Computed values

HSE06 run on barium aluminum germanide Ba2Al7Ge (P-4m2), Si substituting for Al (site 3 of 5), site fraction 1/28 finished: density of states within about 0.4 eV of the Fermi level = 0.220 states/eV per atom
r2SCAN run on Ba2MgRuO6 (Fm-3m), Zn substituting for Mg, 1 in 4 (remark: not the ground state) finished: density of states within about 0.4 eV of the Fermi level = 0.333 states/eV per atom, spin polarisation near the Fermi level = 96.34 %, net spin moment of the cell = 8 μB, largest spin moment on one atom = 1.190 μB
optB88-vdW run on BaPtGa3 (I4mm) finished: density of states within about 0.4 eV of the Fermi level = 0.494 states/eV per atom
HSE06 run on Sc3RhGa2 (P4/mmm), neutral Sc-on-Rh antisite, 24-atom cell finished: density of states within about 0.4 eV of the Fermi level = 0.433 states/eV per atom
r²SCAN+SOC run on A15 Mo3Ge, Ta substituting for Ge, site fraction 1/8 finished: density of states within about 0.4 eV of the Fermi level = 0.522 states/eV per atom
SCAN run on hafnium zirconium nitride Hf3ZrN4 (P-6m2), S substituting for N (next to 6 Hf), site fraction 1/16 finished: density of states within about 0.4 eV of the Fermi level = 0.251 states/eV per atom
r²SCAN+D3(BJ) run on Mo2V2S7Te (P3m1), neutral Mo-site vacancy (6-fold site), 36-site supercell finished: density of states within about 0.4 eV of the Fermi level = 0.332 states/eV per atom, spin polarisation near the Fermi level = -22.73 %, net spin moment of the cell = 5.718 μB, largest spin moment on one atom = 0.988 μB
SG4 run on ZrTe (P-6m2) finished: density of states within about 0.4 eV of the Fermi level = 0.275 states/eV per atom
WC run on vanadium tungsten tantalum carbide VWTaC3 (P3m1), Cr substituting for vanadium, site fraction 1/4 finished: density of states within about 0.4 eV of the Fermi level = 0.490 states/eV per atom, spin polarisation near the Fermi level = 2.61 %, net spin moment of the cell = 1.344 μB, largest spin moment on one atom = 1.719 μB
LDA run on A15 V3Pt (Pm-3n), Hf substituting for vanadium, site fraction 1/24 finished: density of states within about 0.4 eV of the Fermi level = 1.210 states/eV per atom
r2SCAN run on tantalum niobium carbide TaNbC2 (P-3m1), O substituting for C (next to 4 Nb and 1 Ta), 25% O substitution finished: density of states within about 0.4 eV of the Fermi level = 0.490 states/eV per atom
r2SCAN run on yttrium aluminum sulfide Y4AlS3 (Cmmm), In substituting for Al, site fraction 1/4 finished: density of states within about 0.4 eV of the Fermi level = 0.346 states/eV per atom
HSE06 run on BaY3Ru intermetallic (P6_3/mmc) finished: density of states within about 0.4 eV of the Fermi level = 0.822 states/eV per atom
HISS run on LaScPd6 (P4/mmm) finished: density of states within about 0.4 eV of the Fermi level = 0.216 states/eV per atom
HSE06 run on IrPd7 intermetallic (Fm-3m) finished: density of states within about 0.4 eV of the Fermi level = 1.145 states/eV per atom
r2SCAN run on NbVMo6 intermetallic (P4/mmm), W substituting for Mo (site 2 of 3), site fraction 1/24 finished: density of states within about 0.4 eV of the Fermi level = 0.510 states/eV per atom
HSE06 run on MgPd7Sb2As2 (C2/m), neutral interstitial B, 48-site supercell finished: density of states within about 0.4 eV of the Fermi level = 0.326 states/eV per atom
LDA run on Ni4MnFe3 intermetallic (I4/mmm) finished: density of states within about 0.4 eV of the Fermi level = 1.192 states/eV per atom, spin polarisation near the Fermi level = 15.51 %, shear modulus (Hill average) = 118.9 GPa, Young's modulus (Hill average) = 305.4 GPa, highest zone-centre vibration of the computed cell = 330.3 cm⁻¹, largest spin moment on one atom = 2.398 μB
r²SCAN+rVV10 run on titanium nickel carbide Ti4NiC2 (Cmcm), Fe substituting for Ni, site fraction 1/6 finished: density of states within about 0.4 eV of the Fermi level = 0.529 states/eV per atom
LDA run on Ta2W3C5 (Amm2) finished: density of states within about 0.4 eV of the Fermi level = 0.498 states/eV per atom
PBEsol run on spinel LiCo2O4, neutral antisite Co on the Li sublattice, 28-site supercell finished: density of states within about 0.4 eV of the Fermi level = 0.751 states/eV per atom, spin polarisation near the Fermi level = -43.01 %, net spin moment of the cell = 5.968 μB, largest spin moment on one atom = 2.332 μB
HSE06 run on Sr4PdAu3Zn4 intermetallic (Pm) finished: density of states within about 0.4 eV of the Fermi level = 0.467 states/eV per atom, energy of mixing from SrPdZn and SrAuZn in the Pnma structure = 2.405 meV/atom
r²SCAN+SOC run on niobium vanadium carbide NbVC (P3m1), Ge substituting for C (next to 6 V), site fraction 1/12 finished: density of states within about 0.4 eV of the Fermi level = 0.583 states/eV per atom
r2SCAN run on Mo3Ge2Si4 (I4/mmm), Bi substituting for Ge, 25% Bi substitution finished: density of states within about 0.4 eV of the Fermi level = 0.197 states/eV per atom
r2SCAN run on V2CrCo intermetallic (P4/mmm) (remark: doubtful: the average over energy may be far from the value at the Fermi level itself, and can even change the other way) finished: density of states within about 0.4 eV of the Fermi level = 0.767 states/eV per atom
r²SCAN+rVV10 run on Mg3Zn2Sn intermetallic (P4/mmm) (remark: doubtful) finished: density of states within about 0.4 eV of the Fermi level = 0.287 states/eV per atom
PBEsol run on BaAg2Al2 (I4/mmm) finished: density of states within about 0.4 eV of the Fermi level = 0.569 states/eV per atom
TASK run on FeCo2Ga intermetallic (Fm-3m), Zn substituting for Fe, site fraction 1/8 finished: density of states within about 0.4 eV of the Fermi level = 0.564 states/eV per atom, spin polarisation near the Fermi level = -37.68 %, net spin moment of the cell = 39.29 μB, largest spin moment on one atom = 3.057 μB
PBEsol run on Ti3AuAl2 (P4/mmm) finished: density of states within about 0.4 eV of the Fermi level = 0.896 states/eV per atom
PBEsol run on Pt2Co2SiGe (P4mm) finished: density of states within about 0.4 eV of the Fermi level = 0.904 states/eV per atom, largest spin moment on one atom = 0.000 μB
HSE06 run on Ba2Al intermetallic (P-62m), Sn substituting for Al (3-fold site), 16.7% Sn substitution finished: density of states within about 0.4 eV of the Fermi level = 0.939 states/eV per atom
r²SCAN+SOC run on Sc3AsTe3 (P2_1/m) finished: density of states within about 0.4 eV of the Fermi level = 0.169 states/eV per atom